Compound  Symmetry  Case  Functional  Superconducting transition temperature from isotropic Eliashberg theory [K]
RuGe  Pnma, no. 62  spin-orbit: if heavy  isotropic Eliashberg theory in r2SCAN  0.3
ScZr4N4  I4/m  -  isotropic Eliashberg theory in r2SCAN  10.7
NbTi₃N₄  R3m, no. 160  -  isotropic Eliashberg theory in r2SCAN  3.6
Ti₆Si₂B  P6̄2m, no. 189  spin-orbit: if heavy  isotropic Eliashberg theory in r2SCAN  0.0